Simulation summary

## ordered Cd₀.₈Zn₀.₂Te (#44), (1 0 0) face, t_film = 6.9 Å
MACE-MPA-0 (machine-learned potential) results
γ_surf: 0.18 J/m^2

## ScGaO₃ (#12)
MACE-MPA-0+D3(BJ) (machine-learned potential) results
incompressibility: 154 GPa

## ordered PdTe₁.₂₅S₀.₇₅ (#146)
PW91 results
remark: doubtful: it includes the strain energy of another functional's geometry
enthalpy of mixing ΔH_mix from the Pa-3 end members PdTe₂ and PdS₂: 53.43 meV/atom

## Zn2SSe (P3m1), P substituting for S (site 2 of 2), 25% P
PBEsol results
calculated largest gap near EF: 0.560 eV
calculated energy gap between occupied and unoccupied states: 0.000 eV

## delta-Ni₂Al₃
MACE-MPA-0 (machine-learned potential) results
E_form: -0.61 eV/atom
measured: formation enthalpy -67.5 kcal/mol, or -0.585 eV/atom (298 K)

## PtPdSi₂ (#31), (1 0 0) face, t_film = 7.1 Å
PBE results
electron work function: 4.67 eV

## MnCoAl₂ (#123)
PBEsol results
E_form: -0.43 eV/atom

## NbSbF (#160), (11-20) face, t_film = 6.1 Å
PBE results
calculated bandgap: 0.00 eV

## C40 TaSi₂, (0001) face, t_film = 8.7 Å
PBEsol results
electron work function: 4.25 eV
measured: TaSi2 (P6222): work function 4.71 eV (298 K)

## Tl₃Al₃Se₅Te (#8), Ti substituting for Al (Ti_{Al}) (site 3 of 3), 1 out of 9
HSEsol results
net spin magnetisation per cell: 1 μ_B
highest spin moment of any atom: 0.831 μ_B

## ThNi (Pnma), (100) surface, 6.9 Å film
PBEsol results
electron work function: 2.82 eV

## Au, (1 1 1) face, t_film = 12.0 Å
WC results
N(E) within ~0.2 eV of EF: 0.318 states/eV per atom